Computed values

DFT-r2SCAN gives BiNbO4 (bismuth niobate) (P21, no. 4) a magnetic moment of 0.0 μB per atom.
DFT-r2SCAN predicts that VWN3 (Fddd) (remark: the magnetic order is undecided) has a largest atomic moment of 0.14 μB, a magnetisation of 0.04 T, a size of the spin polarisation at Fermi level of 29 % and a lead of parallel spins over the best other order of 0.0 meV per magnetic atom.
r²SCAN+rVV10 gives Ni2MoSe5 (P-6m2, no. 187) a formation energy of -0.4 eV per atom.
r²SCAN+rVV10 gives Mo2SiO7 (P-1, no. 2) a density of 3.99 g/cm³, an energy above competing phases of 124 meV/atom and a cohesive energy of 5.96 eV/atom.